First-principles data

Task: estimate the r2SCAN result for substitutional Au solute on the Pt site at a coherent (111) twin boundary in Pt (Fm$\bar{3}$m) (remark: this method missed its lab check).
Answer: change in fault energy per 1% of sites, estimated for a dilute random solid solution -1.0 mJ/m²

Task: estimate the r2SCAN result for Hf_Cu at the (111) extrinsic stacking fault in Cu (Fm$\bar{3}$m) (remark: this method missed its lab check).
Answer: change in fault energy per 1% of sites, estimated for a dilute random solid solution -3.6 mJ/m²

Q: What does r2SCAN (VASP) give for W on Al's site at the intrinsic stacking fault on (111) in Al (Fm-3m) (remark: this method missed its lab check; a relaxation didn't converge; the reference site may not be converged; no larger than its uncertainty)?
A: The change in fault energy per 1% of sites, estimated for a dilute random solid solution is -1.2 mJ/m².

Q: What does r2SCAN (VASP) give for Zn_Ru at the ISF on the (111) plane in Ru (Fm$\bar{3}$m) (remark: this method missed its lab check; the reference site may not be converged)?
A: The change in fault energy per 1% of sites, estimated for a dilute random solid solution is 17.2 mJ/m².

Task: estimate the r2SCAN result for substitutional Cr solute on the Zr site at the (0001) deformation fault (I2) in Zr (P6$_{3}$/mmc) (remark: this method missed its lab check).
Answer: change in fault energy per 1% of sites, estimated for a dilute random solid solution -7.3 mJ/m²